First-principles data

With r²SCAN ΔSCF on r²SCAN+rVV10 geometries, we obtain for a C atom (bonded to O and Ru of the surface) of reacted CF (split into CO (with O from the slab, on Ru) and F (on Ru)) on Ru(0001) slab with an ordered (2×2) overlayer of O adatoms in threefold hcp positions (¼ monolayer) (coverage 0.99 per nm²) (remark: its lab check passed, but had no case like this; other products may be lower) an EB(C 1s) (EF = 0, calibrated to one experimental line) of 285.59 eV.
With transition-state theory on r²SCAN+rVV10, we obtain for the reaction [C4H9S]* + Hf(MeCp)2Me2 → Me* + [C4H9S]Hf(MeCp)2Me (Hf(MeCp)2Me2 = dimethylbis(methylcyclopentadienyl)hafnium) at a full inhibitor layer of butanethiol (bound by BuSH + OH* → C4H9S* + H2O; 3.3 per nm²) on amorphous HfO₂ surface with an OH density of 6.7 nm⁻² (1.19 nm² cell, gas at 10 Pa) (remark: not checked against measurements; an unconfirmed saddle; in the adsorbed product the ligand only bridges to the surface; one patch of a glass that a learned potential made; with estimated vibrations) a log10(k_rev/s⁻¹) at 250 °C of 12.0.
Calculations on the aqueous cleavage of the Si-N bond of Si(NH2)3-NH2 (a cluster model of silicon nitride) by NH2O⁻ (3 further explicit waters, etchant at 1 mol/L, associative path) with PBE0-D3(BJ)/SMD//B3LYP-D4 (remark: this method missed its lab check; ωB97M-V's Si-N barriers are far below those from measured etch rates) yield a Gibbs free energy barrier at 25 °C (largest rise from the reactants or any preceding minimum) of 56.7 kJ/mol and a log10 of the per-bond transition state theory rate in s⁻¹ at 25 °C in 1 M etchant of 2.9.
With r²SCAN, we obtain for an O atom (neighbours Zn at 1.99 Å (which has 3 O), In at 2.07 Å (6 O), In at 2.19 Å (6 O), In at 2.47 Å (7 O); 2.87 Å from the defect) at interstitial H (charge -1; as H on metal; nearest metals Zn at 1.6 Å, Zn at 1.7 Å, In at 2.6 Å, In at 2.7 Å and In at 3.5 Å) in amorphous phase of In-Ga-Zn-O with 3:1:1 cation stoichiometry (remark: not checked against measurements; a learned potential made the glass; usually not the lowest form at this charge; includes a lasting rearrangement of the glass; without the cell's charged background, about 0.2 eV higher per unit of positive charge; with the core hole its sign may differ) an initial-state chemical shift of the O 1s binding energy from its mean in the defect-free film of -0.48 eV and an O 1s binding energy shift in the initial-state approximation, relative to the same atom without the defect of -0.29 eV.